Task: estimate the r2SCAN result for Sr3Pd3Zn (Cmcm).
Answer: distance between the nearest palladium and zinc atoms 2.61 Å, Pd–Pd nearest-neighbor distance 2.83 Å and distance between the nearest strontium and palladium atoms 3.09 Å

Q: What does r2SCAN+U give for TiO (Pm)?
A: The distance between the nearest titanium and oxygen atoms is 1.91 Å.

Task: estimate the r2SCAN result for AgCuAlF6 (P-31c).
Answer: distance between the nearest aluminum and fluorine atoms 1.81 Å, distance between the nearest copper and fluorine atoms 2.03 Å and distance between the nearest silver and fluorine atoms 2.46 Å

Q: What does r2SCAN give for LT-TiPtGe?
A: The distance between the nearest platinum and germanium atoms is 2.58 Å and the distance between the nearest titanium and platinum atoms is 2.58 Å.